Simulation summary

r2SCAN+rVV10 gives K1 La1 S4 Si1 (P2$_1$, #4) an energy above hull of 0.0 meV/atom, a cohesive energy of 4.89 eV/atom and a density of 3.12 g/cm³. Experimentally, K1 La1 S4 Si1 (monoclinic) has a density of 3.127 g/cm³ (single crystal, from X-ray cell).
r2SCAN with spin–orbit coupling predicts that TiRhIr2Al4 (R-3m) has a magnetic anisotropy constant of 2.94 MJ/m³ and a magnetic anisotropy energy of 2.0 meV per magnetic atom.
r²SCAN gives Ga5 Nb1 Ru6 (Cmmm, #65) a resistivity times mean free path along worst axis of 14.7 ×10⁻¹⁶ Ω m².
r2SCAN+U gives Na1 O7 V3 (C2, #5) a magnetic moment of 0.2 μB per atom.